DFT results

[DFT-PBE] LiRhIn2 in Fm-3m: elastic constant C44 = 63.14 GPa, Poisson's ratio (Hill average) = 0.319, longitudinal speed of sound in a polycrystal = 4.159 km/s, transverse speed of sound in a polycrystal = 2.144 km/s, elastic Debye temperature = 276.4 K